Computed values

When AlCa2O6Ru in No. 225 is calculated with HSE06 (remark: not the ground state), the formation energy is -2.37 eV per atom.
We ran HSE06 on MnSn2Te4 in No. 12 (remark: doubtful: it includes the strain energy of another functional's geometry) and found that its formation energy is -0.25 eV per atom.
We ran r2SCAN on LaPdAuAg in R3m and found that its formation energy is -0.62 eV per atom.
When S4SnV in No. 13 is calculated with r²SCAN+D3(BJ) (remark: doubtful: it includes the strain energy of another functional's geometry), the formation energy is -0.73 eV per atom.
When HfPd4Zn5 in No. 123 is calculated with PBEsol, the formation energy is -0.49 eV per atom.
We ran HSE06 on InGaTe3 in Cc and found that its formation energy is -0.43 eV per atom.
We ran PBEsol on In8Sn in No. 139 and found that its formation energy is 0.00 eV per atom.
When a free-standing 2D crystal of PdSe3Sn in No. 11 (1 layer) is calculated with LDA (remark: doubtful: it includes the strain energy of another functional's geometry), the formation energy is -0.30 eV per atom.
We ran PET-OMAD-S (machine-learned potential) on Pd5Au2Zn2 in C2/m and found that its formation energy is -0.30 eV per atom.
When CaSc2Pt3 in P4/mmm is calculated with HSE06 (remark: doubtful: it includes the strain energy of another functional's geometry), the formation energy is -1.25 eV per atom.
When CoCu2Sc3 in No. 65 is calculated with HSE06 (remark: doubtful: it includes the strain energy of another functional's geometry), the formation energy is -0.30 eV per atom.
When GeI3In in No. 63 is calculated with HSE06, the formation energy is -0.46 eV per atom.
When KSbZn in No. 194 is calculated with GAM (remark: doubtful: it includes the strain energy of another functional's geometry), the formation energy is -0.22 eV per atom.
We ran HSE06 on FeSiTi in No. 62 (remark: doubtful: it includes the strain energy of another functional's geometry) and found that its formation energy is -0.40 eV per atom.
We ran rev-vdW-DF2 on a free-standing 2D crystal of S6SnTaTi in No. 8 (1 layer) (remark: doubtful: it includes the strain energy of another functional's geometry) and found that its formation energy is -0.92 eV per atom.
We ran PBEsol on Cd2HgSSe2 in No. 119 and found that its formation energy is -0.45 eV per atom.
When Cu4NaS4 in No. 164 is calculated with r2SCAN, the formation energy is -0.50 eV per atom.
We ran r²SCAN-L on BaSrSeTe in R3m (remark: doubtful: it includes the strain energy of another functional's geometry) and found that its formation energy is -2.12 eV per atom.
We ran r²SCAN+rVV10 on CuGe4 in No. 152 and found that its formation energy is 0.30 eV per atom.
We ran LDA on Mg4NiRh in No. 123 (remark: doubtful: it includes the strain energy of another functional's geometry) and found that its formation energy is -0.24 eV per atom.
When AsGa3P2 in No. 12 is calculated with PBEsol, the formation energy is -0.24 eV per atom.
When Nb3Ta4 in No. 191 is calculated with PBEsol, the formation energy is 0.15 eV per atom.
We ran PET-OMAD-S (machine-learned potential) on CsPbSe3 in No. 2 and found that its formation energy is -0.53 eV per atom.
When GeLa6Te5 in No. 12 is calculated with vdW-DF (remark: doubtful: it includes the strain energy of another functional's geometry), the formation energy is -1.52 eV per atom.
We ran LDA on ClSbSe in No. 12 (remark: doubtful: it includes the strain energy of another functional's geometry) and found that its formation energy is -0.58 eV per atom.
We ran BEEF-vdW on AgAuCu4Ga2Te8 in No. 44 (remark: doubtful: it includes the strain energy of another functional's geometry) and found that its formation energy is -0.13 eV per atom.
When NbO5V in No. 62 is calculated with BEEF-vdW (remark: doubtful: it includes the strain energy of another functional's geometry), the formation energy is -2.57 eV per atom.
When AgAlNiTi3 in No. 139 is calculated with HSE06 (remark: doubtful: it includes the strain energy of another functional's geometry), the formation energy is -0.12 eV per atom.
We ran HSE06 on As4CdSn2Zn in No. 82 (remark: doubtful: it includes the strain energy of another functional's geometry) and found that its formation energy is -0.23 eV per atom.
We ran PBEsol on Cr12Ga2Sn in I4/m and found that its formation energy is 0.05 eV per atom.
We ran PBEsol on AlAs2Zr6 in No. 189 and found that its formation energy is -0.77 eV per atom.
We ran r2SCAN on TaW7 in No. 200 and found that its formation energy is 0.12 eV per atom.